- Ta 3-mer on Si(111) with a complete CH3 termination of one CH3 on every top Si atom, unreacted with the surface: rev-vdW-DF2 (remark: the same calculation in r2SCAN+rVV10 missed its lab check; may include a change of the surface itself; rests on an intact structure that is metastable against reacting with the surface) energy of the heaped or upright form less the flat-lying form -0.57 eV
- 5-atom Au cluster on the bare MgO(100) surface, unreacted with the surface: GGA-PBEsol (remark: the same calculation in r2SCAN+rVV10 missed its lab check; the program warned about an electronic state; the flat form isn't level) energy of the heaped or upright form less the flat-lying form -0.36 eV